DFT results

Task: estimate the r2SCAN result for TiNbO4 (I-4m2).
Answer: density of states within about 0.2 eV of the Fermi level 0.418 states/eV per atom, spin polarisation near the Fermi level 78.76 % and largest spin moment on one atom 0.400 μB

Task: estimate the PBE result for S substituting for N (site 1 of 2) in beta-Si3N4 (P63/m) (1 in 16).
Answer: substitution energy 4.91 eV

Q: What does LDA give for the (010) surface of C54 TiSi2 (Fddd) (8.3 Å film)?
A: The work function is 4.74 eV.
Experiment gives TiSi2 (Fddd) a work function of 4 eV (approximate mid-value of reported values).

Q: What does WC give for a (110)-oriented surface of bcc vanadium (6.4 Å thick layer) (remark: doubtful: it includes the strain energy of another functional's geometry)?
A: The surface energy is 2.66 J/m2.
When V (bcc, Im-3m) is measured, the mean surface energy is 2.5 J/m².

Task: estimate the PBE result for C incorporated on the N sublattice (next to 1 Al and 5 Sc) in scandium aluminum nitride Sc₅AlN₆ (C2/m, No. 12) (x_C = 16.7%).
Answer: lattice constant a 16.50 Å, lattice constant b 3.156 Å, lattice constant c 5.514 Å, mean distance from the doped site to its 6 nearest neighbours 2.264 Å and change in volume per atom 2.031 %

Task: estimate the PBEsol+D3 result for Sb incorporated on the Mg sublattice in magnesium cadmium zinc oxide MgCd₂ZnO₄ (P3m1, No. 156) (substitution level 1/4) (remark: doubtful: it includes the strain energy of another functional's geometry).
Answer: substitution energy 3.92 eV

Q: What does PBE0@PBE give for a freestanding sheet of HfPtS₂Se₂ (Pm, No. 6) (number of layers: 2)?
A: The calculated band gap is 1.64 eV.

Task: estimate the WC result for a neutral Ge monovacancy (site 8 of 8) in SnSi₃Ge₄ (Cm, No. 8) (48-site supercell, all Δμ = 0 relative to the elemental phases) (remark: doubtful: it includes the strain energy of another functional's geometry).
Answer: formation energy 0.54 eV

Q: What does PBEsol give for a (110)-oriented surface of lithium platinum antimonide Li₂PtSb (F4̄3m, No. 216) (9.0 Å thick layer) (remark: doubtful: it includes the strain energy of another functional's geometry)?
A: The surface energy is 0.83 J/m2.

Task: estimate the PBEsol result for a (100)-oriented surface of Mg₃SSeTe (Imm2, No. 44) (8.5 Å thick layer).
Answer: mean distance to the nearest neighbour 2.506 Å, distance between the film's outermost nuclei 6.798 Å and shortest distance between two atoms 2.402 Å

Task: estimate the PBEsol result for the gallium lutetium scandium oxide Ga₂LuScO₆ (Cm, No. 8) (remark: doubtful).
Answer: hole mass (harmonic mean over directions) 1.611 m_e

Q: What does PBE give for neutral Ti on the Zr site in zirconium titanium silicide ZrTiSi₄ (Amm2, No. 38) (supercell of 30 atoms)?
A: The density of states within about 0.4 eV of the Fermi level is 0.295 states/eV per atom.

Q: What does PET-OMat-S (machine-learned potential) give for Al₇P₃SbAs₃ (P1, No. 1)?
A: The bulk modulus is 70 GPa.

Q: What does rev-vdW-DF2 give for a freestanding sheet of rhombohedral antimony triiodide (R3̄, No. 148) (1 monolayer)?
A: The electron affinity is 4.16 eV.

Q: What does SevenNet-0 (machine-learned potential) give for a (100)-oriented surface of strontium silver silicide SrAg₂Si₂ (I4/mmm, No. 139) (6.5 Å thick layer)?
A: The surface energy is 0.73 J/m2.

Q: What does PBEsol give for a (010)-oriented surface of Ag-Cu-Al compound AgCuAl (Imm2, No. 44) (6.3 Å thick layer)?
A: The work function is 4.23 eV.